{"compound": "VSbO5", "space_group": "P-1", "method": "r2SCAN", "mass density [g/cm³]": 4.18, "E_coh [eV per atom]": 5.04}
{"compound": "WC-type chromium monocarbide", "method": "r2SCAN", "mass density [g/cm³]": 6.49, "energy relative to competing phases [meV/atom]": 89, "E_coh [eV per atom]": 5.47, "N(EF) [per eV per atom]": 0.30}
{"compound": "inverse spinel nickel gallate", "space_group": "Imma", "method": "r2SCAN", "mass density [g/cm³]": 6.16, "energy relative to competing phases [meV/atom]": -38, "E_coh [eV per atom]": 4.93}
{"compound": "MnRhPdIn", "space_group": "P21/m", "method": "r2SCAN", "mass density [g/cm³]": 10.03, "energy relative to competing phases [meV/atom]": -7, "E_coh [eV per atom]": 4.35, "N(EF) [per eV per atom]": 0.22}
{"compound": "Fe3Co8Ni12B6", "space_group": "Fm-3m", "method": "r2SCAN", "mass density [g/cm³]": 8.39, "energy relative to competing phases [meV/atom]": 52, "E_coh [eV per atom]": 5.17, "N(EF) [per eV per atom]": 0.75}
{"compound": "AgSe", "space_group": "Cmcm", "method": "r2SCAN", "mass density [g/cm³]": 6.21, "energy relative to competing phases [meV/atom]": 34, "E_coh [eV per atom]": 2.77, "N(EF) [per eV per atom]": 0.33}
{"compound": "Sr7BeTa32O88", "space_group": "C2", "system": "without spin polarization", "method": "r2SCAN", "mass density [g/cm³]": 7.76, "E_coh [eV per atom]": 7.26}
{"compound": "CaLa2HfO6", "space_group": "P21/c", "method": "r2SCAN", "mass density [g/cm³]": 6.81, "energy relative to competing phases [meV/atom]": -5, "E_coh [eV per atom]": 7.03}
{"compound": "LaTa3O9", "space_group": "Pnma", "method": "r2SCAN", "mass density [g/cm³]": 8.65, "energy relative to competing phases [meV/atom]": -3, "E_coh [eV per atom]": 7.42}
{"compound": "TiWC2", "space_group": "P6_3/mmc", "method": "r2SCAN", "mass density [g/cm³]": 10.50, "energy relative to competing phases [meV/atom]": 9, "E_coh [eV per atom]": 7.57, "N(EF) [per eV per atom]": 0.09}
{"compound": "Sc8Zr7N6", "space_group": "R-3m", "method": "r2SCAN", "mass density [g/cm³]": 5.13, "energy relative to competing phases [meV/atom]": 33, "E_coh [eV per atom]": 6.03, "N(EF) [per eV per atom]": 0.40}
{"compound": "Pt6Al3Ge2Si", "space_group": "P21", "method": "r2SCAN", "mass density [g/cm³]": 12.54, "energy relative to competing phases [meV/atom]": 21, "E_coh [eV per atom]": 5.59, "N(EF) [per eV per atom]": 0.21}
{"compound": "Hf6Pd16AlSi6", "space_group": "Fm-3m", "method": "r2SCAN", "mass density [g/cm³]": 11.03, "E_coh [eV per atom]": 5.48, "N(EF) [per eV per atom]": 0.42}
{"compound": "SrPdS2", "space_group": "I41/amd", "method": "r2SCAN", "mass density [g/cm³]": 5.04, "energy relative to competing phases [meV/atom]": 99, "E_coh [eV per atom]": 4.31}
{"compound": "Ca15Ti15Tc2O48", "space_group": "P1", "method": "r2SCAN", "mass density [g/cm³]": 4.24, "energy relative to competing phases [meV/atom]": 31, "E_coh [eV per atom]": 6.42}
{"compound": "Ag5InTe4", "space_group": "P-42m", "method": "r²SCAN+rVV10", "mass density [g/cm³]": 6.86, "energy relative to competing phases [meV/atom]": 98, "E_coh [eV per atom]": 2.91, "N(EF) [per eV per atom]": 0.10}
{"compound": "Cs2Cu2TiSiO6", "space_group": "P2/c", "method": "r²SCAN+rVV10", "mass density [g/cm³]": 4.51, "energy relative to competing phases [meV/atom]": 131, "E_coh [eV per atom]": 5.21}
{"compound": "Rb4MgF6", "space_group": "R-3c", "method": "r²SCAN+rVV10", "mass density [g/cm³]": 3.96, "energy relative to competing phases [meV/atom]": 30, "E_coh [eV per atom]": 4.16}
{"compound": "Pb7InTe8", "space_group": "Fm-3m", "method": "r²SCAN+rVV10", "mass density [g/cm³]": 7.98, "energy relative to competing phases [meV/atom]": 25, "E_coh [eV per atom]": 3.23, "N(EF) [per eV per atom]": 0.32}
{"compound": "RbBaZrNbO6", "space_group": "R-3m", "method": "r2SCAN", "mass density [g/cm³]": 5.94, "energy relative to competing phases [meV/atom]": -2, "E_coh [eV per atom]": 6.37}
{"compound": "LaNi3Al2", "space_group": "P4/nmm", "method": "r2SCAN", "mass density [g/cm³]": 5.97, "E_coh [eV per atom]": 4.58, "N(EF) [per eV per atom]": 0.608}
{"compound": "Na4CaCr3O12", "space_group": "I-42d", "method": "r2SCAN", "mass density [g/cm³]": 2.96, "E_coh [eV per atom]": 4.69}
{"compound": "Ti4Pt2B9", "space_group": "P3m1", "method": "PBEsol", "mass density [g/cm³]": 8.09, "energy relative to competing phases [meV/atom]": 65, "N(EF) [per eV per atom]": 0.11}
{"compound": "CsScO2", "space_group": "I-42d", "method": "r2SCAN", "mass density [g/cm³]": 4.21, "E_coh [eV per atom]": 5.51}